Simulation summary

| Compound | Space group | System | Functional | Remark | Result |
|---|---|---|---|---|---|
| bare Ru(0001) versus methylated amorphous SiO2 (a model of SiOCH), with 2.8 Si-CH3 and 1.4 OH per nm² | - | initial uptake of tricarbonyl(trimethylenemethane)ruthenium after the inhibitor acetic acid (100 Pa; a layer with a one-molecule gap in each cell wherever it stays, which leaves SiOCH with none), precursor at 10 Pa | transition-state theory on rev-vdW-DF2//r²SCAN+rVV10 (no better than guessing on published processes) | this method missed its lab check on sticking probabilities; first steps on ideal surfaces, not a film's selectivity; one patch of a glass that a learned potential made; the limits are for a further step that takes 1 s or no time; the slab may have a lower form; this approach missed its lab check on selectivity; uptake on Ru(0001) is rough; uptake on SiOCH may be too low | lower limit of log10 of the uptake rate on Ru(0001) over that on SiOCH (250 °C) -12.6; lower limit of log10 of the uptake rate on Ru(0001) over that on SiOCH (350 °C) -10.7; upper limit of log10 of the uptake rate on Ru(0001) over that on SiOCH (250 °C) -10.2; upper limit of log10 of the uptake rate on Ru(0001) over that on SiOCH (350 °C) -6.5 |
| α-cristobalite SiO2(101) with a single-silanol density of 4.9 nm⁻² | - | band of the antisymmetric N-C stretch of CH3 bonded to N (mixed with the rock of CH3 bonded to N; bend of OH bonded to Si; the lower in wavenumber of 2 such; one mode per cell) at the reacting site before the step O-Hf(C5H5)(NMe2)2* → O-HfH(C5H5)(NMe2)* + MeN=CH2 (earlier: HfCp(NMe2)3 binds at O-H and loses NMe2 as HNMe2), lateral cell size 1.6 nm² | r²SCAN+rVV10 | not checked against measurements | infrared intensity (per cell, field normal to the surface) 4.5 km/mol |
| transition state of the gas-phase reaction Hf(CH3O)3Cp + cyclo[NHSiH2NHSiH2] → Hf(NHSiH2NHSiH2(cyclo[CHCHCHCHCH]))(CH3O)3 | - | singlet path; second reactant: a molecular model of a silazane ring of two Si; surface modeled: silicon nitride | ωB97X-D3(BJ) | another of the model's groups binds in the highest saddle, which may lie too low | Si-C distance (forming bond) 2.37 Å; Si-C Mayer bond order (forming bond) 0.34 |
| amorphous In2O3 | - | O atom (bonded to 4 In at 2.13 to 2.29 Å), defect-free, quenched sample 1 | r²SCAN with semicore states | such values missed their lab check; a learned potential made the glass | quadrupole coupling C_Q of ¹⁷O 2.55 MHz |
| a bilayer of α-In2Se3 (fourfold side up) on α-In2Se3 (fourfold side down) midway between AbBcA BaCcB and AbBcA CbAaC stacking | - | under a vertical pressure of 0.5 GPa, sites lettered from the bottom, anions in capitals | rev-vdW-DF2 | not checked against measurements; a layer's own planes slip at some shifts, so it may keep its form only by symmetry; sensitive to the choice of valence shells | energy (enthalpy) relative to AbBcA BaCcB stacking 30.08 meV per unit cell; interlayer spacing between the facing atomic planes 2.968 Å |
| monoclinic HfO2 | - | substitutional sulfur on the oxygen site, O site with 3 Hf ligands, mean bond length 2.08 Å, net spin moment 1 μB when the charge is +5 and 0 μB when it is +4 | HISS | it has rearranged away from the named sites; one charge is never the lowest (negative U); the same atoms are lower as another defect; an unsure charge correction; such values missed their lab check | vertical emission energy if radiative (electron capture at charge +5) 4.30 eV |
| the reaction Al(C2H5)3F* → Al(C2H5)2F* + C2H5* on Al-terminated Al3Ta(110) | - | - | optB88-vdW//rev-vdW-DF2 | this method puts whole depositions too far uphill | reaction energy (each species adsorbed separately) -0.31 eV |
| amorphous In-Ga-Zn oxide (In:Ga:Zn = 1:3:6) | - | 7 In atoms, defect-free, quenched sample 4 | HSE06 on r²SCAN geometries | such values missed their lab check, which had only other elements; a learned potential made the glass | mean size of the quadrupole coupling C_Q of ¹¹⁵In (over all) 278 MHz; mean size of the quadrupole coupling C_Q of ¹¹⁵In (over the 3 bonded to 5 O) 268 MHz; mean size of the quadrupole coupling C_Q of ¹¹⁵In (over the 4 bonded to 6 O) 285 MHz |
| clean m-ZrO2(-111) | - | surface Zr atom (bonded to 6 O, and to N of the adsorbate; 0.8 Å below the adsorbate-free surface's top heavy atom) beside the adsorbed product of the step SiMe3(NMe2) → SiMe3* + NMe2*, adsorbate coverage of 0.75 per nm² | PBEsol ΔSCF on r²SCAN+rVV10 geometries | its lab check passed, but had no case like this; the product may have lower forms; less sure for a transition metal in a compound | core-level Zr 3d5/2 binding-energy shift (relative to the substrate's own line) 0.14 eV |
| OSG (SiCOH) with two methyl groups per three Si atoms (modeled as Si27C18O45H54) | - | one Ar atom, energetically preferred site in one glass model, centered 2.9 Å from the nearest atom of the unperturbed network, closest approach Ar–H at 3.01 Å, guest at rest | r²SCAN+rVV10 | the glass is a bond-switching model | Bader charge of Ar 0.00 e; largest displacement of an atom of the glass 0.15 Å; strain energy of the glass 0.01 eV |
| otherwise hydrogen-covered silicon (001)-(2×1) surface | - | reaction PH2* + H* → PH* + H2(g) (elimination from an adsorbed fragment; the group's H leaves with the other site's H) at the two atoms of one dimer (Ge-PH2 and Ge-H), 2.36 nm² slab cell | transition-state theory on rev-vdW-DF2//r²SCAN+rVV10 | not checked against measurements; a spin crossing wasn't calculated; its electronic state is in doubt | log10 of the rate constant of crossing the barrier in s⁻¹ (400 °C) 0.4; log10 of the rate constant of crossing the barrier in s⁻¹ (600 °C) 3.6; log10 of the rate constant of crossing the barrier in s⁻¹ (800 °C) 5.6; log10 of the rate constant of crossing the barrier in s⁻¹ (1000 °C) 7.0 |
| RuSi | #221 | boron in an interstitial position, B at its preferred site, with 2 Si and 4 Ru in its coordination shell | r²SCAN | - | shortest B-Si distance 1.86 Å; shortest B-Ru distance 2.13 Å; distance of B from the nearest ideal Si site 1.46 Å |
| first transition state in the aqueous cleavage of the Si-Ge bond of SiH2(GeH3)-GeH3 (a cluster model of SiGe) by HF2⁻ with NH4⁺ | - | 3 further explicit waters, etchant at 1 mol/L, its parts already together, associative path; at this point: Si-F forms and 2 H transfers | B3LYP-D4/C-PCM | - | Si-Ge distance (bond to the leaving group) 2.388 Å; magnitude of the imaginary frequency 144 cm-1; Si-F distance (forming bond) 2.143 Å; angle between the forming bond and the bond to the leaving group 86 degrees |
| H_i near the a-Al2O3/a-In3GaZn2O8 interface | - | 0.5 Å from interface 1 in a-In3GaZn2O8, bonded to 1 O for q = +1 and to 1 In + 1 Zn for q = -1 | HSE06 | one site in one model; a metastable level; the glass itself may hold the carrier; this method missed its lab check | transition level above valence band of amorphous In3GaZn2O8 (0/-1) 1.45 eV; transition level below conduction band of amorphous In3GaZn2O8 (0/-1) 0.82 eV; transition level above valence band of amorphous Al2O3 (0/-1) 1.27 eV; transition level below conduction band of amorphous Al2O3 (0/-1) 4.16 eV |
| 4H-SiC | P63mc | vacancy of Si next to interstitial H, 4H polytype, charge -1, spin 1, on the hexagonal site of Si, about C3v symmetry, nucleus: C with 4 Si at 1.88 to 1.90 Å, 2.97 Å from the atom with the most spin, mean of 6 alike | r²SCAN on HSE06 geometries | - | net spin on the atom (in its Voronoi cell) 0.037 electrons |
| amorphous Ga2O3 (a-Ga2O3) | - | O atom (bonded to 3 Ga; 3.30 Å from the defect) at an O vacancy (charge 0; the missing O was bonded to 3 Ga; nearest metals Ga at 1.2 Å, Ga at 1.9 Å, Ga at 2.5 Å, Ga at 3.3 Å and Ga at 3.4 Å) | HSE06 on r²SCAN geometries | such values missed their lab check; a learned potential made the glass; includes a lasting rearrangement of the glass | quadrupole coupling C_Q of ¹⁷O 5.63 MHz |